Calculated properties

- tetragonal Al₂LaLuO₆ [P4/mmm]: TPSS mean electron effective mass 0.48 m_e
- cubic BeHg₃S₄ [P4̄3m], -1.2% biaxial strain in the (001) plane: vdW-DF3-opt1 (remark: doubtful: the gap is so narrow that the bands may be inverted) mean electron effective mass 0.07 m_e